First-principles data

We ran rev-vdW-DF2 on atomic H on the Cu(111) surface (2.0 H atoms/nm², most stable site) (remark: this method missed its lab check on pure metals) and found that its energy change per hydrogen atom adsorbed from H$_{2}$ gas (negative if energy is released) is -0.20 eV.
We ran a collision-limit estimate on PBE0-D3(BJ) on the gas-phase reaction Te(NMe2)2 → Te(NMe2) + NMe2 (remark: not checked against measurements) and found that its upper-limit estimate of log10(k$_{∞}$ / s⁻¹) at T = 200 °C is 1.9, its upper-limit estimate of log10(k$_{∞}$ / s⁻¹) at T = 300 °C is 5.0 and its upper-limit estimate of log10(k$_{∞}$ / s⁻¹) at T = 400 °C is 7.2.
We ran rev-vdW-DF2 on lone Ru atom on a substrate-free pristine 1H-NbS$_{2}$ single layer (in its adsorbed configuration) and found that its q$_{Bader}$(Ru) is 0.10 e, its Hirshfeld-partitioned spin magnetization on Ru is 0.00 μ_B, its total magnetization is 0 μ_B, its shortest Ru-S distance is 2.21 angstrom and its shortest Ru-Nb distance is 2.67 angstrom.
We ran r2SCAN+rVV10 on the band of the N-H stretch of NH bonded to Al and N (one mode per cell) at the reacting site after the step N2H4(g) → N2H3* + H* (at two bonded surface atoms (bare Al and bare N)) on clean AlN(10-10) (1.2 nm² cell) (remark: the product may have lower forms) and found that its average length of the bonds undergoing the stretching vibration is 1.014 angstrom and its Cartesian spring constant between the bonded atoms along the internuclear axis is 41.2 eV/Å².
When HfO$_{2}$:Sc (Pca2₁, 12.5% cation-site substitution, 3.12% of O sites vacant for charge balance) (zero stress, one Hf$_{28}$Sc$_{4}$O$_{62}$ special quasirandom structure (SQS)) is calculated with HSE06 (remark: not checked against measurements), the average ion-clamped dielectric constant ε$_{∞}$ is 4.34.
When interstitial H near the interface of amorphous HfO2 on amorphous In2O3 (2.1 Å into the amorphous In2O3 from interface 2, bonded to 1 O at charge +1, bonded to 1 In at charge -1) is calculated with HSE06 (remark: one site in one model; one charge is only metastable; includes a wider rearrangement of the stack; not converged with the cell's size; its depth differs with its charge; this method missed its lab check; includes rebonding), the total mass-weighted displacement, +1/-1 is 20.1 amu^½ Å.
When a Zn atom (bonded to 4 O; 3.58 Å from the defect) at an O vacancy (charge 0; the missing O was bonded to 2 In and 1 Ga; nearest metals Ga at 1.5 Å, In at 1.8 Å, In at 2.5 Å, Ga at 3.4 Å and Zn at 3.5 Å) in non-crystalline In–Ga–Zn oxide with [In]:[Ga]:[Zn] = 3:1:2 is calculated with r2SCAN (remark: not checked against measurements; a learned potential made the glass; with the core hole its sign may differ), the Zn 1s XPS binding energy shift (initial-state approximation) referenced to the mean of all Zn sites in the defect-free film is 0.09 eV and the initial-state Zn 1s core-level binding energy shift relative to the same atom in the defect-free structure is -0.17 eV.
We ran PBEsol ΔSCF on r2SCAN+rVV10 geometries on an O atom (bonded to C and Si) of intact adsorbed Si(OEt)4 on bare Rh(111) (coverage 1.01 per nm²) (remark: not checked against measurements; the hole is probably overscreened in this small cell; a charge-transfer final state, so the main line may lie higher) and found that its core-level O 1s binding-energy shift (relative to O bonded to C and Si in gaseous Si(OEt)4, after adding the adsorbate-free surface's work function) is 1.00 eV.
We ran ωB97M-V//ωB97X-D3(BJ) on the gas-phase dissociative ionization e⁻ + BeS → Be + S⁺ + 2 e⁻ (remark: not checked against measurements) and found that its thermochemical reaction threshold ΔE(0 K) is 13.69 eV.
We ran r2SCAN-D4//ωB97X-D3(BJ) on the unimolecular decomposition of ZrOF$_{2}$(g) to ZrF$_{2}$(g) and O(g) (remark: not checked against measurements; a ground state's spin is unsure) and found that its bond cleavage energy at 0 K is 7.47 eV.
We ran r2SCAN+rVV10 on a surface Si atom (bonded to 3 Si, and to F of the adsorbate; 1.3 Å below the adsorbate-free surface's top heavy atom) beside reacted ClF3 (split into Cl (on Si) and 3 × F (on Si)) on Si(100)-(2×1), with one H on each dimer atom (coverage 0.85 per nm²) (remark: other products may be lower) and found that its smallest bond length d(Si–Si) is 2.32 angstrom, its largest bonded Si–Si distance is 2.39 angstrom and its Si–F bond length to the adsorbate is 1.64 angstrom.
When F on O's site in amorphous InGaZnO4 of low density (5.53 g/cm³) (at an O site originally bonded to Ga at 1.86 Å, Zn at 1.94 Å, In at 2.32 Å, In at 2.40 Å) is calculated with HISS (remark: a learned potential made the glass; not checked against measurements; one site in one model), the charge-state transition level (−/+) under the CBM is -0.41 eV.
We ran HSE06 on r2SCAN geometries on a Ga atom (bonded to 4 O at 1.83 to 1.88 Å) in In-Ga-O in the amorphous phase (In:Ga at. ratio 2:1) (defect-free, melt-quenched sample 1) (remark: such values missed their lab check; a learned potential made the glass; the sign means little, as η is near 1) and found that its ⁷¹Ga quadrupolar coupling constant C_Q is -9.1 MHz.
When V$_\text{Si}$ in zinc-blende Si$_{0.5}$Ge$_{0.5}$ (an ordered alloy, charge -3, spin 1/2, about C2v symmetry, nucleus: Si with 4 Ge at 2.40 to 2.43 Å, 2.43 Å from the atom with the most spin, mean of 4 alike) is calculated with HSE06 (remark: the isotropic part lacks core polarization), the weakest principal silicon-29 hyperfine coupling is -1.55 MHz, the ²⁹Si principal hyperfine coupling constant (intermediate in magnitude) is -2.66 MHz and the largest-magnitude principal value of the ²⁹Si hyperfine tensor is -6.83 MHz.
When As$_{2}$BaPd$_{2}$ (P4/mmm, no. 123) (at the r2SCAN equilibrium geometry) is calculated with LAK + Boltzmann transport with a constant relaxation time (remark: the same calculation in r2SCAN missed its lab check on Hall coefficients for a constant mean free path), the ordinary R$_{H}$ at 295 K (H ∥ a, low-field limit, negative if electron-like) is 2.78 ×10⁻¹⁰ m³/C, the initial slope dρ_H/dB of the ordinary Hall resistivity at 295 K for B ∥ c (negative if electron-like) is -0.629 ×10⁻¹⁰ m³/C and the ordinary Hall effect (OHE) coefficient averaged over orientations at 295 K (weak field, negative for electrons) is 1.64 ×10⁻¹⁰ m³/C.
We ran HISS on an O vacancy in amorphous In-Ga-Zn oxide (In:Ga:Zn = 4:1:1) (174-atom sample no. 4) (remark: a learned potential made the glass; not checked against measurements; corrected for the glass's own relaxation) and found that its depth of the thermodynamic transition level ε(+2/0) below the CBM, using the most stable site for each charge is -0.60 eV.